Calculated properties

PBEsol gives BiAlO3 (C2/m) (remark: doubtful: two programs disagree under PBEsol) a hole mass (harmonic mean over directions) of 1.841 m_e.